Calculated properties

MGGAC run on tetragonal yttrium manganese iron silicide (Y₂Mn₃FeSi₄) in P-4m2 finished: net magnetic moment μ = 0.86 μ_B/atom
PBEsol+SOC run on FeB2 in P6/mmm finished: net magnetic moment μ = 0.20 μ_B/atom
PBEsol run on monoclinic barium calcium manganese arsenide (BaCaMn₄As₄) in Pm, biaxially strained by +2% in the (001) plane, cell otherwise fixed finished: net magnetic moment μ = 0.02 μ_B/atom
PBEsol run on tetragonal magnesium manganese silicide (MgMnSi) in P4/nmm, uniaxial strain ∥ [001]: +2.4% finished: net magnetic moment μ = 0.58 μ_B/atom
SOGGA run on rhombohedral Ba₆Re₂N₆O in R-3, biaxially strained by +1.6% in the (0001) plane finished: net magnetic moment μ = 0.00 μ_B/atom
HSEsol run on K2MnI6 in Fm-3m finished: net magnetic moment μ = 0.34 μ_B/atom
MS-PBEl run on cubic Fe-Mn-Ni compound Fe₂MnNi in Fm-3m finished: net magnetic moment μ = 2.04 μ_B/atom
PBEsol run on Heusler Co₂MnGa, biaxially strained by +1.2% in the (001) plane finished: net magnetic moment μ = 1.02 μ_B/atom [measured: unstrained Co2MnGa (cubic Heusler, Fm-3m): saturation moment per atom = 1.01 μB]
AM05 run on triclinic calcium manganese chromium fluoride (Ca₂MnCrF₁₀) in P-1, pressurized to 6 GPa finished: net magnetic moment μ = 0.50 μ_B/atom
PBEsol+SOC run on tetragonal Co-Cu-Al compound Co₂CuAl in P4/mmm finished: net magnetic moment μ = 0.47 μ_B/atom
BLYP run on Pt5Ni3 in Cmmm, spins ferromagnetic finished: net magnetic moment μ = 0.38 μ_B/atom
TM run on HfTiVTe6 in P3m1, -0.8% biaxial strain in the (0001) plane finished: net magnetic moment μ = 0.14 μ_B/atom